At the r2SCAN meta-GGA level, BaBi2O4 (C2/m) shows a Young's modulus (Y) of 29.8 GPa.
At the r2SCAN meta-GGA level, InY2 (P63/mmc) shows a Young's modulus (Y) of 77 GPa.